First-principles data

Task: estimate the HSE06 result for amorphous oxide of indium and tungsten, metal atomic ratio 5:1 (remark: a learned potential made the glass; not checked against measurements).
Answer: fraction of the highest occupied orbital localized on In 5 %, fraction of the highest occupied orbital localized on W 0 % and fraction of the highest occupied orbital localized on O 95 %

Q: What does HSE06 give for amorphous quaternary In-Ga-Zn-O oxide, In:Ga:Zn = 1:4:1 by atom count (remark: a learned potential made the glass)?
A: The fraction of the highest occupied orbital localized on In is 1 %, the fraction of the highest occupied orbital localized on Ga is 3 %, the fraction of the highest occupied orbital localized on Zn is 10 % and the fraction of the highest occupied orbital localized on O is 86 %.

Q: What does HSE06 give for amorphous In2O3 (remark: a learned potential made the glass)?
A: The fraction of the highest occupied orbital localized on In is 6 % and the fraction of the highest occupied orbital localized on O is 94 %.

Q: What does HSE06 give for amorphous oxide of indium and magnesium, metal atomic ratio 5:1 (remark: a learned potential made the glass; not checked against measurements)?
A: The fraction of the highest occupied orbital localized on In is 6 %, the fraction of the highest occupied orbital localized on Mg is 1 % and the fraction of the highest occupied orbital localized on O is 93 %.

Task: estimate the HSE06 result for amorphous oxide of indium and gallium, metal atomic ratio 3:1 (remark: a learned potential made the glass).
Answer: fraction of the highest occupied orbital localized on In 5 %, fraction of the highest occupied orbital localized on Ga 1 % and fraction of the highest occupied orbital localized on O 94 %

Task: estimate the HSE06 result for amorphous oxide of indium and germanium, metal atomic ratio 5:1 (remark: a learned potential made the glass; not checked against measurements).
Answer: fraction of the highest occupied orbital localized on In 6 %, fraction of the highest occupied orbital localized on Ge 0 % and fraction of the highest occupied orbital localized on O 94 %

Q: What does HSE06 give for amorphous oxide of indium and gallium, metal atomic ratio 1:2 (remark: a learned potential made the glass)?
A: The fraction of the highest occupied orbital localized on In is 3 %, the fraction of the highest occupied orbital localized on Ga is 3 % and the fraction of the highest occupied orbital localized on O is 95 %.

Task: estimate the HSE06 result for amorphous In-Ga-Sn oxide (In:Ga:Sn = 1:1:1) (remark: a learned potential made the glass; not checked against measurements).
Answer: fraction of the highest occupied orbital localized on In 2 %, fraction of the highest occupied orbital localized on Ga 1 %, fraction of the highest occupied orbital localized on Sn 1 % and fraction of the highest occupied orbital localized on O 95 %